{"formula": "AlGa2Ru3", "sg": "Cmmm, No. 65", "xc": "PET-OMat-S (machine-learned potential)", "ΔHf [eV/atom]": -0.38}